First-principles data

With DFT-r2SCAN, we obtain for a Zn atom (bonded to 4 O; to 3 O without the defect; 3.27 Å from the defect) at interstitial H (charge -1; as a hydroxyl; nearest metals Zn at 2.2 Å, In at 2.4 Å, In at 2.6 Å, Zn at 2.7 Å and Zn at 2.8 Å) in amorphous In-Ga-Zn oxide (In:Ga:Zn = 2:1:3) (remark: not checked against measurements; a learned potential made the glass; it may ionize in a larger cell; metals trap two of the electrons, and in HSE06 such forms are almost never as stable as charge +1; without the cell's charged background, about 0.2 eV higher per unit of positive charge; with the core hole its sign may differ) an initial-state Zn 1s core-level binding energy shift relative to the Zn average in the defect-free film of -0.02 eV and an initial-state ΔBE(Zn 1s) vs. the same atom without the defect of -0.84 eV.
With DFT-r2SCAN, we obtain for a Zn atom (bonded to 4 O; 3.71 Å from the defect) at an O vacancy (charge +2; the missing O was bonded to 1 In and 3 Zn; nearest metals Zn at 2.2 Å, Zn at 2.2 Å, In at 2.6 Å, Zn at 2.6 Å and Zn at 3.5 Å) in In-Zn-O in the amorphous phase (In:Zn at. ratio 1:3) (remark: not checked against measurements; a learned potential made the glass; without the cell's charged background, about 0.2 eV higher per unit of positive charge; with the core hole its sign may differ) an initial-state Zn 1s core-level binding energy shift relative to the Zn average in the defect-free film of 0.19 eV and an initial-state ΔBE(Zn 1s) vs. the same atom without the defect of -0.23 eV.
With DFT-r2SCAN, we obtain for a Zn atom (bonded to 4 O; 2.41 Å from the defect) at interstitial H (charge -1; as a hydroxyl; nearest metals Zn at 2.2 Å, In at 2.4 Å, Zn at 2.4 Å, Zn at 2.7 Å and Zn at 3.0 Å) in amorphous mixed oxide of indium, gallium and zinc in the atomic proportions 1:1:2 (remark: not checked against measurements; a learned potential made the glass; it may ionize in a larger cell; metals trap two of the electrons, and in HSE06 such forms are almost never as stable as charge +1; without the cell's charged background, about 0.2 eV higher per unit of positive charge; with the core hole its sign may differ) an initial-state Zn 1s core-level binding energy shift relative to the Zn average in the defect-free film of -0.28 eV and an initial-state ΔBE(Zn 1s) vs. the same atom without the defect of -0.01 eV.
Calculations on a Zn atom (bonded to 4 O; 3.85 Å from the defect) at an O vacancy holding one H (charge -1; as H on metal; the missing O was bonded to 1 Ga and 3 Zn; nearest metals Zn at 1.7 Å, Ga at 1.9 Å, Zn at 1.9 Å, Zn at 2.0 Å and Zn at 3.5 Å) in Ga-Zn-O in the amorphous phase (Ga:Zn at. ratio 1:2) with DFT-r2SCAN (remark: not checked against measurements; a learned potential made the glass; it may ionize in a larger cell; metals trap two of the electrons, and in HSE06 such forms are almost never as stable as charge +1; without the cell's charged background, about 0.2 eV higher per unit of positive charge; with the core hole its sign may differ) yield an initial-state Zn 1s core-level binding energy shift relative to the Zn average in the defect-free film of 0.12 eV and an initial-state ΔBE(Zn 1s) vs. the same atom without the defect of 0.10 eV.
Calculations on a Zn atom (neighbours O at 1.94, 1.99, 2.01 and 2.41 Å; H at 1.63 Å; nearest metal In at 2.95 Å; 1.63 Å from the defect) at an O vacancy with one H 2.6 Å away (charge -1; as H on metal; the missing O was bonded to 2 In and 1 Zn; the metals nearest to the vacant site are Zn at 1.7 Å, In at 1.7 Å, In at 1.9 Å, In at 3.2 Å and Zn at 3.7 Å) in In-Zn-O in the amorphous phase (In:Zn at. ratio 1:2) with DFT-r2SCAN (remark: not checked against measurements; a learned potential made the glass; metals trap two of the electrons, and in HSE06 such forms are almost never as stable as charge +1; without the cell's charged background, about 0.2 eV higher per unit of positive charge; with the core hole its sign may differ) yield an initial-state Zn 1s core-level binding energy shift relative to the Zn average in the defect-free film of 0.27 eV and an initial-state ΔBE(Zn 1s) vs. the same atom without the defect of 0.10 eV.
Calculations on a Zn atom (bonded to 4 O; 2.59 Å from the defect) at interstitial H (charge -1; as H on metal; nearest metals Zn at 1.8 Å, In at 2.0 Å, Zn at 2.6 Å, Ga at 2.8 Å and Ga at 2.9 Å) in amorphous mixed oxide of indium, gallium and zinc in the atomic proportions 1:3:2 with DFT-r2SCAN (remark: not checked against measurements; a learned potential made the glass; usually not the lowest form at this charge; without the cell's charged background, about 0.2 eV higher per unit of positive charge; with the core hole its sign may differ) yield an initial-state Zn 1s core-level binding energy shift relative to the Zn average in the defect-free film of 0.15 eV and an initial-state ΔBE(Zn 1s) vs. the same atom without the defect of -0.09 eV.
With DFT-r2SCAN, we obtain for a Zn atom (bonded to 3 O; to 4 O without the defect; 2.69 Å from the defect) at an O vacancy (charge 0; the missing O was bonded to 2 Ga and 1 Zn; nearest metals Ga at 1.2 Å, Ga at 1.5 Å, Zn at 2.7 Å, Ga at 3.5 Å and Zn at 3.6 Å) in Ga-Zn-O in the amorphous phase (Ga:Zn at. ratio 2:1) (remark: not checked against measurements; a learned potential made the glass; includes a lasting rearrangement of the glass; with the core hole its sign may differ) an initial-state Zn 1s core-level binding energy shift relative to the Zn average in the defect-free film of 0.33 eV and an initial-state ΔBE(Zn 1s) vs. the same atom without the defect of 0.95 eV.
Calculations on a Zn atom (bonded to 4 O; 2.47 Å from the defect) at interstitial H (charge +1; as a hydroxyl; nearest metals Zn at 2.5 Å, Zn at 2.5 Å, In at 2.6 Å, Zn at 2.9 Å and Zn at 2.9 Å) in In-Zn-O in the amorphous phase (In:Zn at. ratio 1:1) with DFT-r2SCAN (remark: not checked against measurements; a learned potential made the glass; without the cell's charged background, about 0.2 eV higher per unit of positive charge; with the core hole its sign may differ) yield an initial-state Zn 1s core-level binding energy shift relative to the Zn average in the defect-free film of 0.03 eV and an initial-state ΔBE(Zn 1s) vs. the same atom without the defect of 0.33 eV.
Calculations on a Zn atom (neighbours O at 1.94, 1.96, 2.00 and 2.03 Å; nearest metal Zn at 2.74 Å) in In-Zn-O in the amorphous phase (In:Zn at. ratio 2:1) (quenched structure 8, no defects) with DFT-r2SCAN (remark: not checked against measurements; a learned potential made the glass) yield an initial-state Zn 1s core-level binding energy shift relative to the Zn average in the defect-free film of -0.46 eV.
Calculations on a Zn atom (bonded to 4 O; 3.78 Å from the defect) at an O vacancy with one H 3.4 Å away (charge -1; as H on metal; the missing O was bonded to 1 Ga and 2 Zn; the metals nearest to the vacant site are Zn at 1.6 Å, Zn at 1.7 Å, Zn at 2.1 Å, Zn at 2.2 Å and Zn at 3.3 Å) in amorphous In-Ga-Zn oxide (In:Ga:Zn = 1:1:4) with DFT-r2SCAN (remark: not checked against measurements; a learned potential made the glass; it may ionize in a larger cell; metals trap two of the electrons, and in HSE06 such forms are almost never as stable as charge +1; includes a lasting rearrangement of the glass; without the cell's charged background, about 0.2 eV higher per unit of positive charge; with the core hole its sign may differ) yield an initial-state Zn 1s core-level binding energy shift relative to the Zn average in the defect-free film of -0.30 eV and an initial-state ΔBE(Zn 1s) vs. the same atom without the defect of -0.20 eV.
Calculations on a Zn atom (bonded to 4 O; 3.69 Å from the defect) at an O vacancy (charge 0; the missing O was bonded to 1 In and 3 Zn; nearest metals In at 1.8 Å, Zn at 1.9 Å, Zn at 2.1 Å, Zn at 2.7 Å and Zn at 3.7 Å) in amorphous mixed oxide of indium, gallium and zinc in the atomic proportions 5:1:6 with DFT-r2SCAN (remark: not checked against measurements; a learned potential made the glass; with the core hole its sign may differ) yield an initial-state Zn 1s core-level binding energy shift relative to the Zn average in the defect-free film of 0.04 eV and an initial-state ΔBE(Zn 1s) vs. the same atom without the defect of 0.09 eV.
Calculations on a Zn atom (bonded to 4 O; 3.64 Å from the defect) at an O vacancy holding two H (charge 0; as two H on metals; the missing O was bonded to 1 Ga and 3 Zn; nearest metals Ga at 1.8 Å, Zn at 2.0 Å, Zn at 2.7 Å, Zn at 2.8 Å and Zn at 3.1 Å) in Ga-Zn-O in the amorphous phase (Ga:Zn at. ratio 1:5) with DFT-r2SCAN (remark: not checked against measurements; a learned potential made the glass; with the core hole its sign may differ) yield an initial-state Zn 1s core-level binding energy shift relative to the Zn average in the defect-free film of 0.00 eV and an initial-state ΔBE(Zn 1s) vs. the same atom without the defect of 0.20 eV.
With DFT-r2SCAN, we obtain for a Zn atom (with a share of the trapped electrons; neighbours O at 1.85 and 2.19 Å; nearest metal Ga at 2.41 Å; 3.82 Å from the defect) at interstitial H (charge -1; as a hydroxyl; nearest metals Zn at 2.4 Å, Ga at 2.5 Å, Ga at 2.6 Å, Zn at 2.7 Å and Ga at 3.0 Å) in amorphous Ga-Zn oxide (Ga:Zn = 1:1) (remark: not checked against measurements; a learned potential made the glass; metals trap two of the electrons; includes a lasting rearrangement of the glass; without the cell's charged background, about 0.2 eV higher per unit of positive charge; with the core hole its sign may differ) an initial-state Zn 1s core-level binding energy shift relative to the Zn average in the defect-free film of 0.88 eV and an initial-state ΔBE(Zn 1s) vs. the same atom without the defect of 0.61 eV.
With DFT-r2SCAN, we obtain for a Zn atom (bonded to 4 O and 1 H; to 4 O without the defect; 1.81 Å from the defect) at interstitial H (charge -1; as H on metal; nearest metals In at 1.8 Å, Zn at 1.8 Å, Zn at 2.8 Å, Zn at 2.9 Å and Zn at 3.0 Å) in In-Zn-O in the amorphous phase (In:Zn at. ratio 1:5) (remark: not checked against measurements; a learned potential made the glass; usually not the lowest form at this charge; without the cell's charged background, about 0.2 eV higher per unit of positive charge; with the core hole its sign may differ) an initial-state Zn 1s core-level binding energy shift relative to the Zn average in the defect-free film of -0.38 eV and an initial-state ΔBE(Zn 1s) vs. the same atom without the defect of -0.05 eV.